Within DFT (r2SCAN), UPdSb2 [No. 129] is found to have a states at the Fermi level per eV per atom of its element (U 6d) of 0.38, a states at the Fermi level per eV per atom of its element (U 5f) of 0.93, a states at the Fermi level per eV per atom of its element (Pd 4d) of 0.27, a states at the Fermi level per eV per atom of its element (Sb 5s) of 0.021 and a states at the Fermi level per eV per atom of its element (Sb 5p) of 0.29.
Within DFT (r2SCAN), BaCu2GaGe [No. 129] is found to have a states at the Fermi level per eV per atom of its element (Ba 5d) of 0.61, a states at the Fermi level per eV per atom of its element (Cu 3d) of 0.15, a states at the Fermi level per eV per atom of its element (Ga 4s) of 0.056, a states at the Fermi level per eV per atom of its element (Ga 4p) of 0.67, a states at the Fermi level per eV per atom of its element (Ge 4s) of 0.033 and a states at the Fermi level per eV per atom of its element (Ge 4p) of 0.74.
Within DFT (r2SCAN), Nb3Fe8Cu [No. 160] is found to have a states at the Fermi level per eV per atom of its element (Nb 4d) of 1.18, a states at the Fermi level per eV per atom of its element (Fe 3d) of 0.61 and a states at the Fermi level per eV per atom of its element (Cu 3d) of 0.14.
Within r2SCAN+rVV10, V2SeS3 [No. 12] is found to have a states at the Fermi level per eV per atom of its element (V 3d) of 0.42, a states at the Fermi level per eV per atom of its element (Se 4p) of 0.11 and a states at the Fermi level per eV per atom of its element (S 3p) of 0.061.
Within DFT (r2SCAN), Sr2Pt6SnSi [No. 12] is found to have a states at the Fermi level per eV per atom of its element (Sr 4d) of 0.14, a states at the Fermi level per eV per atom of its element (Pt 5d) of 0.20, a states at the Fermi level per eV per atom of its element (Sn 5s) of 0.027, a states at the Fermi level per eV per atom of its element (Sn 5p) of 0.33 and a states at the Fermi level per eV per atom of its element (Si 3p) of 0.25.
Within DFT (r2SCAN), PtSn [No. 62] is found to have a states at the Fermi level per eV per atom of its element (Pt 5d) of 0.16, a states at the Fermi level per eV per atom of its element (Sn 5s) of 0.072 and a states at the Fermi level per eV per atom of its element (Sn 5p) of 0.17.
Within DFT (r2SCAN), LaAu4Zn2 [No. 139] is found to have a states at the Fermi level per eV per atom of its element (La 5d) of 0.89, a states at the Fermi level per eV per atom of its element (La 4f) of 0.12, a states at the Fermi level per eV per atom of its element (Au 5d) of 0.062 and a states at the Fermi level per eV per atom of its element (Zn 3d) of 0.006.
Sr2Ir4SbAs3 [No. 115] was studied in DFT (r2SCAN), where its states at the Fermi level per eV per atom of its element (Sr 4d) equals 0.32, its states at the Fermi level per eV per atom of its element (Ir 5d) equals 0.49, its states at the Fermi level per eV per atom of its element (Sb 5s) equals 0.073, its states at the Fermi level per eV per atom of its element (Sb 5p) equals 0.32, its states at the Fermi level per eV per atom of its element (As 4s) equals 0.057 and its states at the Fermi level per eV per atom of its element (As 4p) equals 0.26.
Fe6NiPt [No. 65] was studied in DFT (r2SCAN), where its states at the Fermi level per eV per atom of its element (Fe 3d) equals 0.39, its states at the Fermi level per eV per atom of its element (Ni 3d) equals 0.87 and its states at the Fermi level per eV per atom of its element (Pt 5d) equals 0.22.
Within DFT (r2SCAN), CaSc6Se8 [No. 225] is found to have a states at the Fermi level per eV per atom of its element (Ca 3d) of 0.13, a states at the Fermi level per eV per atom of its element (Sc 3d) of 0.81 and a states at the Fermi level per eV per atom of its element (Se 4p) of 0.055.
Ag3Zn2 [C2/m] was studied in DFT (r2SCAN), where its states at the Fermi level per eV per atom of its element (Ag 4d) equals 0.032 and its states at the Fermi level per eV per atom of its element (Zn 3d) equals 0.004.
Within DFT (r2SCAN), SrZn2In5 [Immm] is found to have a states at the Fermi level per eV per atom of its element (Sr 4d) of 0.30, a states at the Fermi level per eV per atom of its element (Zn 3d) of 0.009, a states at the Fermi level per eV per atom of its element (In 5s) of 0.15 and a states at the Fermi level per eV per atom of its element (In 5p) of 0.27.
Ni14RhGe [No. 38] was studied in DFT (r2SCAN), where its states at the Fermi level per eV per atom of its element (Ni 3d) equals 1.09, its states at the Fermi level per eV per atom of its element (Rh 4d) equals 0.65, its states at the Fermi level per eV per atom of its element (Ge 4s) equals 0.069 and its states at the Fermi level per eV per atom of its element (Ge 4p) equals 0.20.
Y3Pd2Sn3 [No. 189] was studied in DFT (r2SCAN), where its states at the Fermi level per eV per atom of its element (Y 4d) equals 0.55, its states at the Fermi level per eV per atom of its element (Pd 4d) equals 0.13, its states at the Fermi level per eV per atom of its element (Sn 5s) equals 0.049 and its states at the Fermi level per eV per atom of its element (Sn 5p) equals 0.38.
Within DFT (r2SCAN), BaSr3Ni [No. 221] is found to have a states at the Fermi level per eV per atom of its element (Ba 5d) of 0.88, a states at the Fermi level per eV per atom of its element (Sr 4d) of 0.52 and a states at the Fermi level per eV per atom of its element (Ni 3d) of 0.25.
TaSn [No. 198] was studied in DFT (r2SCAN), where its states at the Fermi level per eV per atom of its element (Ta 5d) equals 0.55, its states at the Fermi level per eV per atom of its element (Sn 5s) equals 0.012 and its states at the Fermi level per eV per atom of its element (Sn 5p) equals 0.099.